DFT results

r²SCAN gives B$_{2}$Ca$_{2}$Rh$_{5}$Ti [P4/mbm, no. 127] a principal EFG component V$_{zz}$ at the Ca site of 4.97 ×10²¹ V/m², a calcium electric field gradient (EFG) asymmetry parameter of 0.23, an absolute value of the nuclear quadrupole coupling constant of calcium of 4.91 MHz, a highest-frequency Ca NQR line of 1.05 MHz, a principal EFG component V$_{zz}$ at the Ti site of -1.74 ×10²¹ V/m² and a titanium electric field gradient (EFG) asymmetry parameter of 0.00.

r²SCAN predicts that Ru$_{5}$TaTi$_{6}$ [Immm, no. 71] has a density of states at the Fermi level with spin-orbit coupling of 0.66 per eV per atom and a cohesive energy per atom with spin-orbit coupling (SOC) of 6.13 eV per atom.

r²SCAN gives Ca$_{2}$Pt$_{3}$ [Cmce, no. 64] an average QTAIM charge of Ca of 1.42 e and an average QTAIM charge of Pt of -0.95 e.

HSE06 gives BiCsSr [P4/nmm, no. 129] a calculated band gap of 1.40 eV.

r2SCAN+rVV10 predicts that C$_{14}$H$_{10}$CdO$_{6}$ [P2/c, no. 13] has a formation energy from the elements of -0.42 eV per atom.

r2SCAN+U shifted to the HSE06 gap gives Co2Si(P2O7)2 [C2/c] an energy at which direct absorption first reaches 1 per micrometre of 5.94 eV, a calculated blueshift of the absorption onset from the bandgap of 1.02 eV, an energy at which direct absorption first reaches 10 per micrometre of 6.65 eV, a direct-transition absorption coefficient α(589 nm) of 0.00 per μm and a limiting efficiency of a 0.5-micrometre-thick solar cell based on the direct absorption spectrum of 0.0 %.

r2SCAN+U predicts that B$_{2}$CuO$_{6}$Pb$_{2}$ [P2$_{1}$/c, no. 14] has a magnetic moment of 0.09 Bohr magnetons per atom.

r²SCAN predicts that Al$_{4}$IrY [Cmcm, no. 63] has a real permittivity ε′ at 633 nm of -4.1 and an Im(ε) at 633 nm of 21.